Calculated properties

monoclinic Sr4CdCuP2As2 (space group No. 6) by PBEsol → electronic density of states near the Fermi level (within about 0.2 eV) 0.410 states/eV per atom
tetragonal Rh4Ni2AlIn5 (space group No. 139) by PBEsol → softest optical mode frequency at q = 0 (negative if unstable) 79.65 cm^-1